Computed values

HfTiSb (Pnma) was studied in r2SCAN, where its DOS(E_F) (with SOC) equals 0.54 per eV per atom.

Within r2SCAN, Ca₂MgCu₂ (C2/c) is found to have a size of the Mg NMR quadrupolar coupling C_Q of 3.58 MHz, a highest zero-field quadrupole resonance frequency of the Mg nuclei of 0.970 MHz, a main component V_zz of the EFG tensor at Cu of -2.73 ×10²¹ V/m², an asymmetry parameter of the electric field gradient at Cu of 0.71, a size of the Cu NMR quadrupolar coupling C_Q of 14.5 MHz and a highest zero-field quadrupole resonance frequency of the Cu nuclei of 7.86 MHz.